{"compound": "Zn in place of one Si atom 4.2 Å below the Ru/Si-terminated CsCl-type RuSi(110) surface", "method": "r2SCAN+rVV10 on rescaled rev-vdW-DF2 geometries", "remark": "the same calculation in rev-vdW-DF2 missed its lab check on pure metals", "Zn-for-Si substitution energy vs. solid zinc and silicon [eV]": 0.68}